DFT results

Crystal & Space group & Functional & Remark & E$_{f}$ [eV atom⁻¹] \\
\hline
GaAlPSb & Pmc21 & DFT-PBEsol & - & -0.3 \\
cadmium zinc sulfide Cd$_{2}$Zn$_{5}$S$_{7}$ & R3m, no. 160 & vdW-DF & - & -0.9 \\
ZnGaAlS3O & P1 & PBEsol+D3(BJ) & doubtful: it includes the strain energy of another functional's geometry & -1.2 \\
TiRh2Ga & P4/mmm & DFT-PBEsol & - & -0.8 \\
Zr-In-Sn compound Zr$_{2}$InSn & P4/mmm, no. 123 & SG4 & - & -0.5 \\
AgHg$_{2}$BSe$_{3}$S & Pmn2$_{1}$, no. 31 & DFT (r2SCAN) & - & -0.2 \\
NaVCl6 & R-3 & DFT (r2SCAN) & - & -1.4 \\
tungsten aluminum carbide WAlC$_{2}$ & P3m1, no. 156 & TM & - & 0.4 \\